Computed values

bare rutile TiO₂(110), ordered monolayer of the carboxylic acid C5H10O2 (R-COOH → RCOO* + H*, R = butyl, H* on a surface anion) by rev-vdW-DF2 (remark: this kind of calculation missed its lab check; sensitive to the slab's thickness; at one density or more, not every molecule is bonded to the surface; at one density or more, protons moved, so the layer isn't quite the equation's product) → grafting density σ with minimum energy per molecule (σ = 2.61, 3.49 or 5.23) 2.61 molecules/nm²
pristine (111) facet of Pt, ordered monolayer of the phosphonic acid C12H27O3P (R-PO(OH)2 → RPO3H* + ½ H2, R = dodecyl) by rev-vdW-DF2 (remark: this kind of calculation missed its lab check; at one density or more, includes a rearrangement of the surface) → grafting density σ with minimum energy per molecule (σ = 3.75, 4.28 or 5) 3.75 molecules/nm²
bare CoSi2(111), ending in a Si-Co-Si trilayer, ordered monolayer of the carboxylic acid C9H18O2 (R-COOH → RCOO* + ½ H2, R = octyl) by BEEF-vdW on rev-vdW-DF2 geometries (remark: this kind of calculation missed its lab check; at one density or more, includes a rearrangement of the surface) → grafting density σ with minimum energy per molecule (σ = 3.28, 4.1 or 5.47) 4.10 molecules/nm²
pristine (111) facet of Al, ordered monolayer of the alkyne C10H18 (R-C≡CH → RCC* + ½ H2, R = octyl) by r2SCAN+rVV10 on rev-vdW-DF2 geometries (remark: this kind of calculation missed its lab check) → grafting density σ with minimum energy per molecule (σ = 3.63, 4.15 or 4.84) 3.63 molecules/nm²
pristine (110) facet of Ta, ordered monolayer of the amine C6H7N (R-NH2 → RNH2*, R = phenyl) by rev-vdW-DF2 (remark: this kind of calculation missed its lab check; at one density or more, not every molecule is bonded to the surface; at one density or more, a ring has leant over, and binds through its carbons) → grafting density σ with minimum energy per molecule (σ = 3.72, 4.35 or 5.21) 3.72 molecules/nm²
bare NiAl(110) surface, ordered monolayer of the carboxylic acid C13H10O2 (R-COOH → RCOO* + ½ H2, R = biphenyl-4-yl) by BEEF-vdW on rev-vdW-DF2 geometries (remark: this kind of calculation missed its lab check) → preferred areal density based on per-molecule energy (3.46 versus 4.33) 4.33 molecules/nm²
bare RuAl(110) surface, ordered monolayer of the thiol C7H8S (R-SH → RS* + ½ H2, R = benzyl) by rev-vdW-DF2 (remark: this kind of calculation missed its lab check; r2SCAN+rVV10's magnetism here may be an artefact; at one density or more, a ring has leant over, and binds through its carbons) → preferred areal density based on per-molecule energy (3.19 versus 3.99) 3.19 molecules/nm²
bare TiN(100) surface, ordered monolayer of the alcohol C18H38O (R-OH → RO* + ½ H2, R = octadecyl) by r2SCAN+rVV10 on rev-vdW-DF2 geometries (remark: this kind of calculation missed its lab check) → grafting density σ with minimum energy per molecule (σ = 3.2, 3.74 or 4.48) 3.74 molecules/nm²
bare tetragonal SrTiO3(001), TiO2-ended, ordered monolayer of the phosphonic acid C4H11O3P (R-PO(OH)2 → RPO3H* + H*, R = butyl, H* on a surface anion) by optB88-vdW on rev-vdW-DF2 geometries (remark: this kind of calculation missed its lab check; at one density or more, a proton has passed between the heads, so the equation gives their average form) → grafting density σ with minimum energy per molecule (σ = 2.2, 3.3 or 4.95) 3.30 molecules/nm²
bare Ag(111), ordered monolayer of the carboxylic acid C11H5F17O2 (R-COOH → RCOO* + ½ H2, R = 1H,1H,2H,2H-perfluorodecyl) by r2SCAN+rVV10 on rev-vdW-DF2 geometries (remark: this kind of calculation missed its lab check) → grafting density σ with minimum energy per molecule (σ = 2.32, 2.78 or 3.47) 3.47 molecules/nm²
bare TiC(100), ordered monolayer of the phosphonic acid C6H7O3P (R-PO(OH)2 → RPO3H* + ½ H2, R = phenyl) by rev-vdW-DF2 (remark: this kind of calculation missed its lab check) → grafting density σ with minimum energy per molecule (σ = 3.06, 3.57 or 4.29) 3.57 molecules/nm²
uncovered (101̄0) surface of hexagonal wurtzite-type ZnO, ordered monolayer of the carboxylic acid C3H6O2 (R-COOH → RCOO* + H*, R = ethyl, H* on a surface anion) by optB88-vdW on rev-vdW-DF2 geometries (remark: this kind of calculation missed its lab check) → grafting density σ with minimum energy per molecule (σ = 2.98, 3.98 or 4.47) 2.98 molecules/nm²
pristine (100) facet of Cu, ordered monolayer of the carboxylic acid C12H25NO2 (R-COOH → RCOO* + ½ H2, R = 11-aminoundecyl) by rev-vdW-DF2 (remark: this kind of calculation missed its lab check) → grafting density σ with minimum energy per molecule (σ = 3.94, 4.51 or 5.26) 5.26 molecules/nm²
hydroxylated m-HfO₂(1̄11) with 2.3 μ1-OH and 2.3 bridging OH per nm², ordered monolayer of the silanetriol C4H12O3Si (O-H* + R-Si(OH)3 → O-Si(OH)2R* + H2O, R = butyl) by optB88-vdW on rev-vdW-DF2 geometries (remark: this kind of calculation missed its lab check; the silanes aren't cross-linked; at one density or more, protons moved, so the layer isn't quite the equation's product; at one density or more, includes a rearrangement of the surface) → preferred areal density based on per-molecule energy (2.29 versus 4.58) 2.29 molecules/nm²
bare Ni(111), ordered monolayer of the carboxylic acid C13H26O2 (R-COOH → RCOO* + ½ H2, R = dodecyl) by BEEF-vdW on rev-vdW-DF2 geometries (remark: this kind of calculation missed its lab check) → grafting density σ with minimum energy per molecule (σ = 3.85, 4.81 or 5.5) 3.85 molecules/nm²
bare AlN(101̄0) surface, ordered monolayer of the phosphonic acid C7H9O3P (R-PO(OH)2 → RPO3H* + H*, R = benzyl, H* on a surface anion) by r2SCAN+rVV10 on rev-vdW-DF2 geometries (remark: this kind of calculation missed its lab check; at one density or more, protons moved, so the layer isn't quite the equation's product; at one density or more, the molecules pull a cation off the surface, and may etch it) → grafting density σ with minimum energy per molecule (σ = 2.59, 3.24 or 4.32) 2.59 molecules/nm²